Computed values

According to PET-OMat-S (machine-learned potential), CuNiSi (space group #216) has a lowest optical phonon at the zone centre (negative if imaginary) of 219.2 cm⁻¹.